When cobalt (#194) (fully relaxed (10-10)[0001] shear deformation) is calculated with r²SCAN (remark: not checked against measurements; this functional wrongly puts hcp cobalt above fcc, which may make its peak early), the engineering shear strain at the peak stress is 8.8 %.